At the r2SCAN with semicore states level, an O atom (bonded to 3 In and 1 Ga at 1.85 to 2.34 Å) in amorphous oxide of In and Ga in the atomic ratio 3:1 (defect-free, quenched sample 3) (remark: such values missed their lab check; a learned potential made the glass) shows a quadrupole coupling C_Q of ¹⁷O of 2.69 MHz.
According to LAK on r2SCAN geometries, an O atom (bonded to 3 In and 1 Zn; 2.00 Å from the defect) at interstitial H (charge -1; as a hydroxyl; nearest metals Zn at 2.6 Å, In at 2.7 Å, In at 2.7 Å, Zn at 2.9 Å and In at 2.9 Å) in amorphous In-Ga-Zn oxide (In:Ga:Zn = 2:1:2) (remark: such values missed their lab check; a learned potential made the glass; it may ionize in a larger cell; metals trap two of the electrons, and in HSE06 such forms are almost never as stable as charge +1) has a quadrupole coupling C_Q of ¹⁷O of -2.72 MHz.
According to LAK on r2SCAN geometries, an O atom (bonded to 2 In, 1 Ga and 1 Zn; 2.49 Å from the defect) at an O vacancy (charge +2; the missing O was bonded to 1 In, 1 Ga and 2 Zn; nearest metals Zn at 2.0 Å, Ga at 2.1 Å, In at 2.3 Å, Zn at 2.8 Å and Zn at 3.0 Å) in amorphous phase of In-Ga-Zn-O with 5:1:6 cation stoichiometry (remark: such values missed their lab check; a learned potential made the glass) has a quadrupole coupling C_Q of ¹⁷O of -2.83 MHz.
According to r2SCAN meta-GGA, an O atom (bonded to 1 Ga and 3 Zn at 1.87 to 2.09 Å) in amorphous oxide of Ga and Zn in the atomic ratio 1:2 (defect-free, quenched sample 2) (remark: such values missed their lab check; a learned potential made the glass) has a quadrupole coupling C_Q of ¹⁷O of -3.20 MHz and a field-gradient asymmetry η of 0.50.
According to r2SCAN meta-GGA, an O atom (of a hydroxyl; neighbours Ga at 1.88 Å (which has 4 O), Zn at 2.03 Å (3 O), In at 2.30 Å (6 O); H at 1.033 Å; 1.03 Å from the defect) at interstitial H (charge -1; as a hydroxyl; nearest metals Ga at 2.3 Å, Zn at 2.4 Å, Zn at 2.5 Å, Ga at 2.6 Å and In at 2.8 Å) in amorphous phase of In-Ga-Zn-O with 1:1:2 cation stoichiometry (remark: such values missed their lab check; a learned potential made the glass; metals trap two of the electrons, and in HSE06 such forms are almost never as stable as charge +1; includes a lasting rearrangement of the glass) has a quadrupole coupling C_Q of ¹⁷O of -2.83 MHz and a field-gradient asymmetry η of 0.25.
At the r2SCAN meta-GGA level, an O atom (bonded to 2 In and 1 Zn; to 3 In and 1 Zn without the defect; 3.06 Å from the defect) at interstitial H (charge -1; as a hydroxyl; nearest metals Zn at 2.5 Å, Zn at 2.6 Å, In at 2.6 Å, In at 2.6 Å and In at 2.8 Å) in amorphous oxide of In and Zn in the atomic ratio 2:1 (remark: such values missed their lab check; a learned potential made the glass; it may ionize in a larger cell; metals trap two of the electrons, and in HSE06 such forms are almost never as stable as charge +1; includes a lasting rearrangement of the glass) shows a quadrupole coupling C_Q of ¹⁷O of 2.61 MHz and a field-gradient asymmetry η of 0.27.
At the HSE06 on r2SCAN geometries level, an O atom (bonded to 1 In, 1 Ga and 1 Zn at 1.85 to 2.12 Å) in InGaZnO4 (amorphous, low density, 4.75 g/cm³) (defect-free, quenched sample 1) (remark: such values missed their lab check; a learned potential made the glass) shows a quadrupole coupling C_Q of ¹⁷O of 3.76 MHz.
At the HSE06 on r2SCAN geometries level, an O atom (bonded to 1 In, 1 Ga and 2 Zn; 3.42 Å from the defect) at interstitial H (charge -1; as a hydroxyl; nearest metals Zn at 2.5 Å, In at 2.6 Å, In at 2.6 Å, Zn at 2.9 Å and Ga at 3.0 Å) in amorphous In-Ga-Zn oxide (In:Ga:Zn = 2:2:1) (remark: such values missed their lab check; a learned potential made the glass; metals trap two of the electrons, and in HSE06 such forms are almost never as stable as charge +1; includes a lasting rearrangement of the glass) shows a quadrupole coupling C_Q of ¹⁷O of 1.98 MHz.